Calculated properties

According to r²SCAN, Ta<sub>3</sub>VMn<sub>4</sub> (P4/mmm) has an interband ε2 (0.5 eV) of 37, an interband ε2 (0.75 eV) of 26, an interband ε2 (1 eV) of 25, an interband ε2 (1.25 eV) of 33, an interband ε2 (1.5 eV) of 31 and an interband ε2 (2 eV) of 27.

At the r²SCAN level, Sr<sub>2</sub>Pd<sub>4</sub>PtGe<sub>3</sub> (P-4m2) shows an interband ε2 (3 eV) of 6.2 and an interband ε2 (5 eV) of 5.7.